First-principles data

AgAuCuSn (space group P21/m), (010) surface, 9.0 Å film by PBEsol -> electronic density of states near the Fermi level (within about 0.2 eV) 0.320 states/eV per atom
MoCo8 (space group No. 139) by r2SCAN -> electronic density of states near the Fermi level (within about 0.2 eV) 1.003 states/eV per atom, spin polarisation near the Fermi level -15.23 %, maximum spin magnetic moment on a single atom 1.810 μ_B
ZrNiCuAl (110) (space group No. 216), 6.5 Å film by mTASK -> electronic density of states near the Fermi level (within about 0.2 eV) 0.526 states/eV per atom
Pt2AgZn2, slab cut parallel to the (100) plane, about 7 Å thick (on the ordered crystal's own axes) by LDA -> electronic density of states near the Fermi level (within about 0.2 eV) 0.304 states/eV per atom
Hf2Ti3Ge4 (010) (space group No. 14), 3.4 Å film by r2SCAN -> electronic density of states near the Fermi level (within about 0.2 eV) 0.775 states/eV per atom
VW5Mo6 (space group Immm), (001) surface, 13.3 Å film by PBEsol -> electronic density of states near the Fermi level (within about 0.2 eV) 0.654 states/eV per atom
Ir4Ni5 (110) (space group No. 139), 22.0 Å film by r2SCAN -> electronic density of states near the Fermi level (within about 0.2 eV) 1.485 states/eV per atom
TiFeSi (010) (space group No. 62), 3.9 Å film by HSE06 -> electronic density of states near the Fermi level (within about 0.2 eV) 0.557 states/eV per atom
Sc2InS, (11-20) film, about 9 Å thick (on the ordered crystal's own axes), with Se for the outermost S by HSE06 -> electronic density of states near the Fermi level (within about 0.2 eV) 0.494 states/eV per atom
Ti2NbIn (space group No. 225) by MS-PBEl -> electronic density of states near the Fermi level (within about 0.2 eV) 0.845 states/eV per atom, average Fermi velocity 3.688 10⁵ m/s
Ba3Sr4 (101) (space group No. 139), 4.7 Å film by r2SCAN+D4 (remark: doubtful) -> electronic density of states near the Fermi level (within about 0.2 eV) 1.565 states/eV per atom
RuIr (space group I41/amd) by vdW-DF-cx -> electronic density of states near the Fermi level (within about 0.2 eV) 0.937 states/eV per atom, average Fermi velocity 6.436 10⁵ m/s